Computed values

single Ru impurity atom in glassy SiOₓ with x = 1.5, in the +1 charge state, mean over the most stable site of each cell
functional: r2SCAN meta-GGA
remark: this method missed its lab check; the glass is a bond-switching model
distance from Ru to its nearest atom: 2.17 Å

the gas-phase dissociative electron attachment e⁻ + Al(NMe3) → Al⁻ + NMe3
functional: r²SCAN-D4//ωB97X-D3(BJ)
remark: not checked against measurements
thermochemical threshold energy at 0 K: 0.11 eV

pristine (-111) facet of m-HfO2, surface Hf atom (bonded to 6 O, and to O of the adsorbate; 1.3 Å below the adsorbate-free surface's top heavy atom; one of 2 alike) beside reacted HCOOH (split into CHO2 (on Hf) and H (on O)), surface concentration Γ = 0.76 nm⁻²
functional: r²SCAN ΔSCF on r²SCAN+rVV10 geometries
remark: its lab check passed, but had no case like this; other products may be lower; less sure for a transition metal in a compound
core-level Hf 4f7/2 binding-energy shift (relative to the substrate's own line): 0.10 eV
initial-state part of the Hf 4f7/2 shift (relative to the substrate's own line): -0.01 eV
final-state (screening) part of the Hf 4f7/2 shift (relative to the substrate's own line): 0.11 eV

CH2CH(CH)O adsorbed on Pt(111)
functional: rev-vdW-DF2
remark: some starts fell apart, so it may be short-lived
net Bader charge on the adsorbate: -0.38 e
work function change on adsorption (one adsorbate per 1.29 nm²): -0.44 eV
highest harmonic wavenumber of the adsorbate: 3009 cm-1

amorphous multicomponent oxide with In, Ga and Zn cations in a mole ratio of 1:3:6, Zn atom (bonded to 5 O; 3.79 Å from the defect) at an O vacancy (charge 0; the missing O was bonded to 1 Ga and 2 Zn; nearest metals Zn at 1.6 Å, Ga at 1.6 Å, Zn at 2.2 Å, Zn at 2.6 Å and Ga at 3.3 Å)
functional: HSE06 on r²SCAN geometries
remark: such values missed their lab check; a learned potential made the glass
quadrupole coupling C_Q of ⁶⁷Zn: -5.5 MHz

CaCu5-type SrCu5 (space group P6/mmm, #191), Fuchs–Sondheimer p = 0, no grain-boundary scattering, averaged over orientations
functional: RPBE + a Boltzmann size-effect model
remark: not checked against measurements; its bulk resistivity comes from a calculation that missed its lab check
thin-film resistivity at 295 K (5 nm thick): 23.5 μΩ cm
thin-film resistivity at 295 K (10 nm thick): 17.3 μΩ cm
thin-film resistivity at 295 K (20 nm thick): 13.9 μΩ cm
thin-film resistivity at 295 K (50 nm thick): 11.8 μΩ cm

4H-SiC (space group P63mc), Ta on C's site, 4H polytype, quasi-cubic (k) C site, charge +1, Ta relaxed off the site, no free-carrier scattering, 1e20 defects/cm³, averaged over directions
functional: PBEsol (partly with r²SCAN force constants) + T-matrix and Boltzmann transport
remark: the same calculation in r2SCAN missed its lab check on dopants that give free carriers; the defect's scattering is probably a little low; from a small supercell, whose images affect the defect strongly
reduction of the lattice thermal conductivity at 300 K: 78 %
added thermal resistivity at 300 K: 8.2 m K/kW

β-ZrF4(100) with one added ZrF4 unit, reaction Zr* + 4 F* + NH3(g) → ZrF4(NH3)(g) at the added Zr atom (originally bonded to 6 F), 1.54 nm² cell
functional: r²SCAN+rVV10
remark: not checked against measurements
overall reaction energy per atom removed: 0.98 eV

InGaZnO4 in the amorphous state, O atom (neighbours Zn at 1.97 Å (which has 4 O), Ga at 2.01 Å (6 O), In at 2.11 Å (5 O), In at 2.54 Å (5 O)), pristine structure from quench run 5, 1 eV line broadening, absolute energy scale set by the measured peak of ZnO
functional: r²SCAN with a full core hole
remark: such values missed their lab check; a learned potential made the glass
onset of the O K-edge absorption (where the cross-section reaches 0.25 Mb): 531.72 eV
centroid of the O K-edge absorption (over 528 to 548 eV): 538.41 eV
peak energy of the O K-edge absorption (1st of 5 peaks): 533.0 eV
peak energy of the O K-edge absorption (2nd of 5 peaks): 534.9 eV
peak energy of the O K-edge absorption (3rd of 5 peaks): 538.5 eV
peak energy of the O K-edge absorption (4th of 5 peaks): 543.6 eV

SiH3 adsorbed on Mo(110) with an O precoverage of 10.7 nm⁻², surface cell area 1.12 nm²
functional: rev-vdW-DF2
remark: this method missed its lab check on clean surfaces; the layer rearranges into a higher form than its reference, and a lower one may exist; an adsorbed state may be short-lived; the layer has a lower arrangement that the search missed
formation energy (against SiH4(g) and H2(g)): -1.26 eV
change in adsorption energy from the clean surface (positive if weaker): 0.85 eV

SiMe3(OEt) adsorbed on amorphous SiO2 with 4.1 Si-CH3 per nm², not dissociated, surface concentration 0.69E14 cm-2
functional: rev-vdW-DF2//r²SCAN+rVV10
remark: not checked against measurements; one small patch, and a learned potential made the glass
adsorption energy (negative if bound): -0.51 eV

Ga2O3 in the amorphous state, Ga atom (with a share of the trapped electrons; neighbours O at 1.97, 1.99, 1.99, 2.11 and 2.24 Å; nearest metal Ga at 2.67 Å; 1.61 Å from the defect) at an O vacancy (charge 0; the missing O was bonded to 3 Ga; nearest metals Ga at 1.5 Å, Ga at 1.6 Å, Ga at 2.2 Å, Ga at 3.4 Å and Ga at 3.5 Å)
functional: r2SCAN meta-GGA
remark: such values missed their lab check; a learned potential made the glass; the sign means little, as η is near 1
quadrupole coupling C_Q of ⁷¹Ga: -11.4 MHz
field-gradient asymmetry η: 0.93

pristine ruthenium (0001) substrate, surface Ru atom (bonded to H and 9 Ru; level with the adsorbate-free surface's top heavy atom; one of 6 alike) beside the adsorbed product of the step H2 → H* + H* (H2 dissociates at a bond to H), surface concentration Γ = 0.99 nm⁻²
functional: r²SCAN on r²SCAN+rVV10 geometries
remark: the product may have lower forms
Bader charge of Ru (ground state): 0.02 e
Bader charge of Ru (with the core hole, counting its charge): -0.26 e

stack of monoclinic HfO2(001) between TaN(001) electrodes, IF1
functional: r2SCAN meta-GGA
remark: one small model of the interface; the same calculation in HSE06 failed its lab check
electron barrier from the Fermi level to the oxide's CBM: 0.65 eV

bare W(110), reaction HfCp(NMe2)3 → C11H22HfN3* + H* (by C-H scission; HfCp(NMe2)3 = (cyclopentadienyl)tris(dimethylamido)hafnium) at a full inhibitor layer of thiophene (bound by thiophene → C4H4S*; 2.7 per nm²), 1.48 nm² cell, gas at 10 Pa
functional: transition-state theory on optB88-vdW//r²SCAN+rVV10
remark: not checked against measurements; a product has no bond to the surface, and might desorb; with estimated vibrations
log10 of the reverse rate constant in s⁻¹ (250 °C): 10.2

NO overlayer on CoSi(100) with both Co and Si exposed, surface cell area 1.17 nm²
functional: r²SCAN+rVV10//rev-vdW-DF2
remark: not checked against measurements; a forced packing, past saturation; the slab's lower magnetic state isn't used
mean adsorption energy per adsorbate (negative if bound) (15.4 per nm²): -1.16 eV

gaseous GaFI2⁺, doublet, cation of: fluorodiiodogallium
functional: ωB97X-D3(BJ)
harmonic wavenumber (mode 1 of 6 in ascending order): 91 cm-1
harmonic wavenumber (mode 2 of 6 in ascending order): 109 cm-1
harmonic wavenumber (mode 3 of 6 in ascending order): 120 cm-1
harmonic wavenumber (mode 4 of 6 in ascending order): 216 cm-1
harmonic wavenumber (mode 5 of 6 in ascending order): 261 cm-1
harmonic wavenumber (mode 6 of 6 in ascending order): 781 cm-1

zinc-blende Ge0.5Si0.5, niobium dopant on a silicon site (Nb(Si)), ordered model, q = -1, spin moment 2 μ_B, without phonon-carrier scattering
functional: r²SCAN + T-matrix and Boltzmann transport
remark: this method missed its lab check on dopants that give free carriers; leaves out scattering by the defect's spin or reorientation; the real, disordered material conducts heat much less well
lattice thermal conductivity at 300 K (1e17 defects/cm³): 127 W/(m K)
lattice thermal conductivity at 300 K (1e18 defects/cm³): 119 W/(m K)
lattice thermal conductivity at 300 K (1e19 defects/cm³): 87.2 W/(m K)
lattice thermal conductivity at 300 K (1e20 defects/cm³): 42.1 W/(m K)
lattice thermal conductivity at 300 K (1e21 defects/cm³): 15.4 W/(m K)

aluminum- and titanium-doped Pca2_1 ZrO2 with the two dopants on 12.5% and 6.25% of the cation sites respectively and 3.12% of the O sites vacant for charge compensation, fully relaxed, one Zr26Al4Ti2O62 special quasirandom structure (SQS), single-domain, x_1 along the long axis and x_3 along P, with P referenced to fluorite
functional: r²SCAN+rVV10
clamped-ion piezoelectric constant e33: 0.46 C/m²
internal-strain part of the piezoelectric constant e33: -2.31 C/m²
clamped-ion elastic constant C33: 415 GPa

amorphous Al2O3 with 7.2×10¹⁴ OH/cm², reaction O-[C3H9Si]* + GaMe3 → O-GaMe2* + [C3H9Si]Me (GaMe3 = trimethylgallium) at a full inhibitor layer of (dimethylamino)trimethylsilane (bound by SiMe3(NMe2) + H* → SiC3H9* + C2H7N; 2.7 per nm²), at a gas pressure of 10 Pa, in a 1.11 nm² simulation cell
functional: transition-state theory on optB88-vdW//r²SCAN+rVV10
remark: not checked against measurements; one patch of a glass that a learned potential made; the slab has a lower form; with estimated vibrations
log10 of the rate constant of the reaction from the adsorbed state in s⁻¹ (250 °C): -8.6

tantalum occupying one tungsten site in a single layer of 2H-WSe2 in vacuum with both in-plane lattice constants expanded by 2%
functional: rev-vdW-DF2
remark: not checked against measurements
formation energy when neutral (from bcc Ta and bcc W): -0.71 eV

gaseous SbMe2(SiMe3)
functional: PBE0-D3(BJ)
Sb-C distance (centre to ligand): 2.168 Å
Sb-Si distance (centre to ligand): 2.582 Å
intrinsic atomic orbital charge on the central Sb: 0.42 e
Bader charge on the central Sb: 0.59 e

TiO2 in the amorphous state, reaction Ti-O + H2O → Ti-OH + H-O of one molecule with one Ti-O bond, single typical site: bond length 2.02 Å, Ti under attack with 6 O neighbors, departing O with 3 Ti neighbors and angles to the bond of 101° and 138°
functional: r²SCAN+rVV10
remark: this method missed its lab check on reaction energies; a learned potential made the glass; other bonds change too; the search is unsure in glasses with a metal; the attacked bond doesn't fully break
reaction energy (from the free gas and the empty glass, negative if favourable): 0.68 eV

amorphous In-Ga-Zn oxide (In:Ga:Zn = 2:1:1), O atom (bonded to 1 In, 1 Ga and 1 Zn at 1.82 to 2.18 Å), defect-free, quenched sample 3
functional: r2SCAN meta-GGA
remark: such values missed their lab check; a learned potential made the glass; the sign means little, as η is near 1
quadrupole coupling C_Q of ¹⁷O: -3.55 MHz
field-gradient asymmetry η: 0.96